## Mn₂CSb (space group P6₃/mmc)
HISS results
remark: doubtful: it relaxed to a cell whose proportions differ from the given one's by over 8%
calculated band-gap energy: 0.00 eV

## Ti2TaNbCo2Al10 (space group I4/mmm)
HISS results
calculated band-gap energy: 0.00 eV

## La₂GeBr₂ (space group P3̄m1)
rev-vdW-DF2 results
calculated band-gap energy: 0.35 eV

## InAl3As2P2 (space group P3m1), -0.5% uniaxial strain along [11-20]
hybrid DFT (HSE06) results
calculated band-gap energy: 2.21 eV

## Bi₂O₂Te (space group I4/mmm), [110] axis strained by +1%, remaining dimensions unchanged
hybrid DFT (HSE06) results
calculated band-gap energy: 0.30 eV

## C₄H₆Cl₁₀Si₄ (space group P1̄), under 4 GPa pressure
r2SCAN+D3(BJ) results
calculated band-gap energy: 5.41 eV

## Ga₂BaO₄ (space group Pnma)
SG4 results
calculated band-gap energy: 2.17 eV

## Al₂InCr (space group I4/mmm)
DFT (PBEsol) results
calculated band-gap energy: 0.00 eV

## InB₃P₄ (space group Cm)
sX-LDA results
calculated band-gap energy: 0.00 eV

## SnAg₂SrS₃Se (space group P1), +1.5% uniaxial strain parallel to [010]
hybrid DFT (HSE06) results
calculated band-gap energy: 1.13 eV

## C₆H₂F₄ (space group P2₁/c), under 8 GPa pressure
DFT-LDA results
calculated band-gap energy: 3.09 eV

## InFe₆Si (space group R3̄m), using the Fe₆AlSi cell parameters
DFT (r2SCAN) results
calculated band-gap energy: 0.00 eV

## Bi2AlS4I (space group C2/m), -1% biaxial strain in the (001) plane
hybrid DFT (HSE06) results
calculated band-gap energy: 2.07 eV

## VLi₃S₃Te (space group R3m)
PBEsol+DMFT results
calculated band-gap energy: 1.45 eV

## ordered Ge₀.₂₅Si₀.₇₅ (space group P4̄m2)
DFT-LDA results
calculated band-gap energy: 0.26 eV

## MgHg₂STe₂ (space group I4̄m2)
hybrid DFT (HSE06) results
calculated band-gap energy: 0.98 eV

## TiSnPtSe6 (space group P3m1)
MS1 results
remark: doubtful: so small a gap may close between the k-points
calculated band-gap energy: 0.04 eV

## Ga₃PtY₄ (space group Imm2), under 2 GPa pressure
hybrid DFT (HSE06) results
calculated band-gap energy: 0.00 eV

## Cu₂Sr₂O₅ (space group Pbam), +1.2% uniaxial strain parallel to [100]
hybrid DFT (HSE06) results
remark: doubtful
calculated band-gap energy: 0.47 eV

## C₇H₉NO₂S (space group P1)
r2SCAN+rVV10 results
calculated band-gap energy: 4.32 eV

## SnRuMn₂ (space group F4̄3m), parallel spin alignment
WC results
calculated band-gap energy: 0.00 eV

## RuRb₄O₄ (space group C2/m)
evGW0@r2SCAN results
calculated band-gap energy: 2.64 eV

## Cd₅TiSc₄ (space group P4/mmm), (110) in-plane biaxial strain of -1%
hybrid DFT (HSE06) results
calculated band-gap energy: 0.00 eV

## Cu₆Si₂O₇ (space group P2/c)
evGW0@r2SCAN results
calculated band-gap energy: 1.44 eV

## Co₅Ca (space group P6/mmm), +1.2% shear, axes [112̄0] and [11̄00]
PBEsol+DMFT results
calculated band-gap energy: 0.00 eV

## TiMnAs (space group P-62m)
DFT (r2SCAN) results
remark: doubtful
calculated band-gap energy: 0.00 eV

## AlCuAgMn (space group F4̄3m), (001) in-plane biaxial strain of +2%
mBEEF results
calculated band-gap energy: 0.00 eV

## FeIrSr (space group Imma)
DFT (PBEsol) results
calculated band-gap energy: 0.00 eV

## C₂₄H₂₈N₂O₄ (space group C2/c), under 2 GPa pressure
HSE06+D3(BJ) results
calculated band-gap energy: 2.16 eV

## scheelite-type WSrO₄, -3.6% (110) biaxial strain, out-of-plane dimension fixed
DFT (PBEsol) results
calculated band-gap energy: 4.29 eV

## Ga6AlN3As4 (space group Imm2), +3.38% shear strain between [010] and [001]
hybrid DFT (HSE06) results
calculated band-gap energy: 0.41 eV

## C₂H₄Sb₄ (space group Cc), under 3 GPa pressure
HSE06+D3(BJ) results
calculated band-gap energy: 0.00 eV